First-principles data

PBEsol predicts that ordered Hf₂In₀.₅Ga₀.₅ (C2/m, #12) has a mean distance from the Hf site to its 12 nearest neighbours of 3.077 Å.
r2SCAN predicts that HfNb₂Au₉ (P-3m1, #164) (keeping the Nb₂VAu₉ lattice) has a mean distance from the Hf site to its 12 nearest neighbours of 2.936 Å.